- InMg2Rh3 (space group P4/mmm, no. 123): HSE06 hybrid DFT calculated band gap 0.00 eV
- ordered Sn0.125Ge0.125Si0.75 (space group Pm, no. 6): HISS calculated band gap 0.60 eV